Computed values

According to r2SCAN on HSE06 geometries, Ag replacing In (Ag_In) in cubic indium(III) oxide (charge +1, spin 1/2, on the In site with 6 O at a mean 2.18 Å, about Ci symmetry, nucleus: In with 6 O at 2.12 to 2.26 Å, 3.34 Å from the atom with the most spin, mean of 2 alike) has a CQ(¹¹⁵In) of 138 MHz and a Voronoi spin population of the atom of 0.000 electrons.